First-principles data

HSE06 ΔSCF on r²SCAN+rVV10 geometries run on bare α-Al2O3 (0001) substrate, surface Al atom (bonded to 3 O, and to C of the adsorbate; 0.6 Å above the adsorbate-free surface's top heavy atom) beside reacted AlHMe2 (split into CH3Al (on O), H (on Al) and CH3 (on Al)), at a coverage of 0.73/nm² (remark: its lab check passed, but had no case like this; other products may be lower) finished: Al 2p3/2 CLS relative to the substrate component = -1.09 eV
r²SCAN+rVV10 run on wurtzite Ga0.75Sc0.25N with Gd on 2.08% of the cation sites, stress-free, one quasi-random Ga35Sc12GdN48 cell (remark: not checked against measurements) finished: piezoelectric coupling coefficient k_t^2 = 7.8 %
HSE06 ΔSCF on r²SCAN+rVV10 geometries run on clean a-InGaZnO4 slab, Br atom (bonded to 2 Zn of the surface) of reacted HBr (split into Br (on Zn) and H (on O)), at a coverage of 0.86/nm² (remark: its lab check passed, but had no case like this; one small patch, and a learned potential made the glass; other products may be lower) finished: Br 3d5/2 core ionization energy (relative to the vacuum level of the surface with no adsorbate, calibrated using one experimental peak) = 74.96 eV
RPBE at r²SCAN's lattice run on 4H-SiC, C_Si-H_i pair, 4H polytype, charge state -1, point group Cs finished: C–H bond length at the defect = 1.115 Å
ωB97M-V//ωB97X-D3(BJ) run on gas-phase dissociation NbEtCl4⁻ → NbCl4 + C2H5⁻ (remark: not checked against measurements) finished: energy of dissociation at 0 K = 4.61 eV
r²SCAN+rVV10//rev-vdW-DF2 run on rock-salt ScP (Fm-3m) (remark: not checked against measurements; counts from a magnetic state of an element, which rev-vdW-DF2 finds nonmagnetic) finished: formation enthalpy (from solid Sc and black phosphorus) = -1.72 eV/atom
r2SCAN run on N3≡Si• dangling bond near the Si3N4/Al0.25Ga0.75N polar-face interfaces, 5.1 Å from the N-face Al0.25Ga0.75N (000-1) interface (interface 2) into the amorphous Si3N4 (remark: one site in one model; the same calculation in HSE06 missed its lab check) finished: +1/0 CTL relative to the Al0.25Ga0.75N VBM = 1.22 eV
LDA run on layered-hexagonal Ga0.75Sc0.25N (constrained flat) with O at a 12.5% anion-site fraction and cation vacancies at a 4.17% cation-site fraction for charge balance, σ = 0, single SQS configuration, Ga34Sc12N42O6 (remark: not checked against measurements) finished: a-axis length = 3.402 Å, unit-cell dimension along the c axis = 4.469 Å
rev-vdW-DF2//r²SCAN+rVV10 run on α-quartz SiO2(0001) with 9.7 geminal silanols per nm², etch step (*O)SiF3 + HCl(g) → *OH + SiClF3(g) (HCl breaking the last Si-O back bond; once the site has reacted with 1 HF), 1.44 nm² cell (remark: r2SCAN+rVV10 missed its lab check on barriers) finished: activation energy E_a, referenced to the adsorbed state = 1.60 eV, E_TS − E_separated reactants = 1.34 eV, reverse barrier from the adsorbed products = 1.55 eV, effective activation energy E_a,eff (largest uphill climb from any state to a later one, desorption included) = 1.60 eV
HSE06 run on baddeleyite-type HfO2, Os_Hf center, spin-polarized, total moment 2 μB at charge state 0 and 1 μB at charge state -1 (remark: such barriers missed their lab check, and real ones can be far lower) finished: classical barrier to electron trapping by the defect in charge state 0, from configuration-coordinate curves = 0.57 eV, non-radiative electron-capture barrier by Marcus theory, starting from charge state 0 = 0.52 eV
HSE06 run on 2H-MoSe2, Ge_Mo center finished: highest stable charge state = 0.00 e, lowest thermodynamically stable charge state = -2 e
r²SCAN ΔSCF on r²SCAN+rVV10 geometries run on bare CoSi2(111), ending in a Si-Co-Si trilayer, surface Si atom (bonded to 3 Co and 2 Si, and to O of the adsorbate; level with the adsorbate-free surface's top heavy atom) beside reacted EtCOOH (split into C3H5O (on Co and Si) and OH (on Si)), coverage 0.91 per nm² (remark: its lab check passed, but had no case like this; other products may be lower) finished: binding energy E_b of the silicon 2p3/2 level with respect to the Fermi energy after calibration to one experimental line = 99.67 eV, Si 2p3/2 CLS relative to the substrate component = 0.29 eV, initial-state component of the Si 2p3/2 binding energy shift with respect to the substrate line = 0.14 eV, final-state term of ΔE_B(Si 2p3/2) relative to the substrate peak = 0.15 eV
RPBE on rescaled rev-vdW-DF2 geometries run on B in place of one Si atom 0.4 Å below the Si-terminated TaSi2(10-12) surface, B relaxes off the site (remark: the same calculation in rev-vdW-DF2 missed its lab check on pure metals) finished: substitution energy of B for Si (B referenced to gas-phase BH3 minus 3/2 H2, Si to solid Si) = 0.14 eV, solute segregation energy (zero at the corresponding site 4.2 Å deep, negative where this site is more stable) = -0.53 eV
r2SCAN run on dhcp La, r²SCAN geometry (remark: the structure isn't fully relaxed; the lattice has imaginary phonons at 295 K in one or more functionals) finished: average carrier speed at the Fermi level = 3.94 ×10⁵ m/s
PBE0-D3(BJ) run on gas-phase reaction TeMe(NEtMe) → TeMe + NEtMe (remark: not checked against measurements; spin-orbit coupling is treated only roughly) finished: DH_298 (bond dissociation enthalpy) = 160.3 kJ mol⁻¹, ΔS of reaction at T = 298 K and p = 1 bar = 174 J/(mol K)
RPBE on PBEsol geometries run on Rh (Fm-3m), Rh-site Ga impurity at the 60° dislocation (b = 1/2⟨110⟩), slip vector 1/2⟨110⟩ on (111), line sense along ⟨110⟩, one defect per 8.0 Å of dislocation length (remark: the same calculation in r2SCAN missed its lab check in other metals) finished: segregation energy to the dislocation, sign chosen so that positive means attraction = 0.25 eV
r2SCAN run on amorphous In-Ga-Zn-O (In:Ga:Zn = 3:1:2), O atom (bonded to 3 In and 1 Zn; 2.86 Å from the defect) at interstitial H (charge -1; as H on metal; nearest metals Ga at 1.8 Å, In at 1.8 Å, Zn at 2.9 Å, In at 3.0 Å and In at 3.3 Å) (remark: such values missed their lab check; a learned potential made the glass; usually not the lowest form at this charge) finished: nuclear quadrupole coupling constant C_Q of ¹⁷O = 1.50 MHz, quadrupolar asymmetry = 0.49
RPBE//r²SCAN+rVV10 run on Si(100) 2×1 with both atoms of every dimer bearing one H, and Cl in place of 1.7 H per nm², 1.18 nm² slab cell (remark: r2SCAN+rVV10 missed its lab check on level shifts) finished: vacuum potential energy step change from the unmodified surface, relative to the deep-slab potential = 0.37 eV
r²SCAN-D4/SMD//B3LYP-D4 run on aqueous oxidation of the Si-Si bond of SiF-Si at a corner of a ten-atom cage cut from silicon and capped with H, as on a (111) face (a cluster model of silicon) by peracetic acid, 3 additional explicit water molecules, 1 M etchant, stepwise oxidation (remark: this method missed its lab check) finished: activation free energy at 25 °C (largest rise from the reactants or any earlier minimum) = 62.8 kJ mol⁻¹, log10 of the pseudo-first-order Eyring rate constant per bond in s⁻¹ at 25 °C and 1 mol/L etchant = 1.8
optB88-vdW//rev-vdW-DF2 run on MoOCl2(ads) on Mo(321) (remark: the same calculation in rev-vdW-DF2 missed its lab check; some starts fell apart, so it may be short-lived) finished: adsorption energy, with more negative values meaning stronger binding = -6.18 eV, ΔE_form (ref. Mo(s), HCl(g), H2O(g), H2(g)) = -5.40 eV
PBE0-D3(BJ)//ωB97X-D3(BJ) run on gas-phase dissociative electron attachment e⁻ + Si(OH)(OtBu) → Si(OtBu)⁻ + OH (remark: not checked against measurements) finished: thermodynamic threshold (T = 0 K) = 4.60 eV
scalar-relativistic ωB97M-V run on an isolated pair of neutral Sr and Ta atoms, lowest electronic state found, relative to the separate atoms (remark: not checked against measurements; lacks spin-orbit coupling, which matters here) finished: interaction energy at a separation of 1.1 Å = 146.1 eV, interaction energy at a separation of 1.2 Å = 95.81 eV, interaction energy at a separation of 1.3 Å = 63.41 eV, interaction energy at a separation of 1.4 Å = 42.28 eV, interaction energy at a separation of 1.5 Å = 28.13 eV, interaction energy at a separation of 1.6 Å = 18.75 eV
r2SCAN run on amorphous In-Ga-Zn-O (In:Ga:Zn = 10:1:1), H atom (of a hydroxyl; nearest O at 0.974 and 2.29 Å; its O has In at 2.24 Å (which has 6 O), In at 2.28 Å (6 O), In at 2.36 Å (6 O)) at interstitial H (charge +1; as a hydroxyl; nearest metals In at 2.5 Å, In at 2.6 Å, In at 2.7 Å, In at 2.9 Å and In at 3.1 Å) (remark: such values missed their lab check, which had only other elements; a learned potential made the glass; includes a lasting rearrangement of the glass) finished: ²H C_Q = 0.277 MHz, quadrupolar asymmetry = 0.03
HSE06-D3(BJ) on r²SCAN+rVV10 geometries run on a bilayer of α-In2Se3-type In2S3 (fourfold side up) on α-In2Se3-type In2S3 (fourfold side down) in AbBcA AbCcA stacking, sites lettered from the bottom, anions in capitals (remark: not checked against measurements; sensitive to the layer spacing, which this method didn't relax) finished: energy relative to AbBcA BcAaB stacking = 139.69 meV per unit cell